First-principles data

Q: What does r2SCAN-D4//ωB97X-D3(BJ) give for the gas-phase dissociative ionization e⁻ + InMe2(NHMe) → InMe(NHMe) + CH3⁺ + 2 e⁻ (remark: not checked against measurements)?
A: The thermochemical onset at 0 K is 12.58 eV.

Q: What does PBE0-D3(BJ)//ωB97X-D3(BJ) give for the gas-phase dissociative electron attachment e⁻ + Sn(CH2SiMe3)Cl3 → SnCl3 + CH2SiMe3⁻ (remark: not checked against measurements)?
A: The thermochemical onset at 0 K is 2.20 eV.

Q: What does r2SCAN-D4//ωB97X-D3(BJ) give for the gas-phase dissociative ionization e⁻ + HfPhCl3 → HfCl3⁺ + Ph + 2 e⁻ (remark: not checked against measurements)?
A: The thermochemical onset at 0 K is 11.41 eV.

Q: What does PBE0-D3(BJ)//ωB97X-D3(BJ) give for the gas-phase ion-pair formation e⁻ + Cu(acac)(SMe2) → Cu(acac)⁻ + Me2S⁺ + e⁻ (acac: acetylacetonato) (remark: not checked against measurements)?
A: The thermochemical onset at 0 K is 9.39 eV.

Q: What does ωB97M-V//ωB97X-D3(BJ) give for the reaction TaOI(g) + e⁻ → TaO⁻(g) + I(g) (remark: not checked against measurements; a ground state's spin is unsure)?
A: The thermochemical onset at 0 K is 1.95 eV.

Task: estimate the PBE0-D3(BJ)//ωB97X-D3(BJ) result for the gas-phase ion-pair formation e⁻ + SnMe(vinyl) → SnMe⁺ + C2H3⁻ + e⁻ (remark: not checked against measurements).
Answer: thermochemical onset at 0 K 8.96 eV

Q: What does PBE0-D3(BJ)//ωB97X-D3(BJ) give for the gas-phase EI fragmentation CF₃CH=CHF + e⁻ → [F]⁺ + CHFCHCF₂ + 2e⁻ (parent molecule: (E)-1,3,3,3-tetrafluoropropene)?
A: The thermochemical onset at 0 K is 22.16 eV.

Q: What does r2SCAN-D4//ωB97X-D3(BJ) give for the gas-phase ion-pair formation e⁻ + Hthd → (CH3)3CC(OH)CHCO⁻ (rearranged) + tBu⁺ + e⁻ (parent molecule: 2,2,6,6-tetramethyl-3,5-heptanedione (enol)) (remark: not checked against measurements)?
A: The thermochemical onset at 0 K is 7.22 eV.

Task: estimate the B2GP-PLYP-D3(BJ)//ωB97X-D3(BJ) result for the gas-phase dissociative ionization e⁻ + SnClBr → SnCl⁺ + Br + 2 e⁻ (remark: not checked against measurements).
Answer: thermochemical onset at 0 K 10.52 eV

Q: What does CCSD(T)//ωB97X-D3(BJ) give for the reaction SiH₃(OH)(g) + e⁻ → SiH₂(OH)⁻(g) + H(g) (remark: not checked against measurements)?
A: The thermochemical onset at 0 K is 2.78 eV.

Q: What does r2SCAN-D4//ωB97X-D3(BJ) give for the gas-phase dissociative electron attachment e⁻ + Sn(CH2Ph)Cl3 → SnCl3⁻ + CH2Ph (remark: not checked against measurements)?
A: The thermochemical onset at 0 K is -1.89 eV.

Q: What does B2GP-PLYP-D3(BJ)//ωB97X-D3(BJ) give for the reaction WOBr₄(g) + e⁻ → WOBr₃⁻(g) + Br(g) (remark: not checked against measurements)?
A: The thermochemical onset at 0 K is -0.04 eV.

Q: What does PBE0-D3(BJ)//ωB97X-D3(BJ) give for the gas-phase dissociative electron attachment e⁻ + Rh(acac)(cod) → Rh(cod)⁻ + acac (acac: acetylacetonato, cod: 1,5-cyclooctadiene) (remark: not checked against measurements; a ground state's spin is unsure)?
A: The thermochemical onset at 0 K is 4.24 eV.

Task: estimate the r2SCAN-D4//ωB97X-D3(BJ) result for the gas-phase dissociative electron attachment e⁻ + HfCl2(OH)2 → HfCl2(OH)⁻ + OH (remark: not checked against measurements).
Answer: thermochemical onset at 0 K 4.74 eV

Task: estimate the CCSD(T)//ωB97X-D3(BJ) result for the gas-phase dissociative electron attachment e⁻ + AlBr3(NCMe) → AlBr3⁻ + MeCN (NCMe: acetonitrile) (remark: not checked against measurements).
Answer: thermochemical onset at 0 K -0.34 eV

Task: estimate the r2SCAN-D4//ωB97X-D3(BJ) result for the gas-phase dissociative ionization e⁻ + YHEt2 → YHEt + C2H5⁺ + 2 e⁻ (remark: not checked against measurements).
Answer: thermochemical onset at 0 K 10.93 eV